First-principles data

Q: What does WC give for CoFeNi2V12 (space group Fm-3) (remark: doubtful: it includes the strain energy of another functional's geometry)?
A: The energy of mixing from V6CoNi and V6FeNi in the Pm-3 structure is -2.460 meV/atom.